crystal	case	functional	remark	result
substitutional N at the O site in a-InGaZnO with In:Ga:Zn = 1:2:1	at an O site with original Ga–O bond lengths of 1.88, 1.93 and 1.98 Å, EF at the CBM, referenced to ½N₂ and ½O₂	DD-PBE0	a learned potential made the glass; not checked against measurements, and a related check on crystals missed; one site in one model	formation energy (charge +1) 5.85 eV
an adlayer of CH3 on Si-terminated ZrSi2(021) (axes c < a < b)	0.92 nm² cell	optB88-vdW//rev-vdW-DF2	not checked against measurements; the surface itself rearranges; at best metastable in rev-vdW-DF2; may be far too high, as forms that rebuild the surface were set aside	mean adsorption energy per adsorbate (negative if bound) (12.0 per nm²) -1.73 eV
bare Mo(110) surface	C atom (in C2H5Zn; bonded to 3 H and C) of the adsorbed product of the step ZnEt2 → ZnEt* + Et*, surface coverage 0.89 nm⁻²	r2SCAN ΔSCF on r2SCAN+rVV10 geometries	its lab check passed, but had no case like this; the product may have lower forms; a charge-transfer final state, so the main line may lie higher	core-level C 1s binding energy (from the Fermi level, calibrated to one measured line) 284.33 eV
P21/c HfO₂ co-doped with 6.25% Ta on the cation sublattice and 3.12% N on the anion sublattice	zero stress, one Hf₃₀Ta₂O₆₂N₂ special quasirandom structure (SQS)	HSE06 on r2SCAN+rVV10 geometries	not checked against measurements	highest filled level relative to the polar Pca21 phase's (aligned at the anions) -0.08 eV; lowest empty level relative to the polar Pca21 phase's (aligned at the anions) -0.15 eV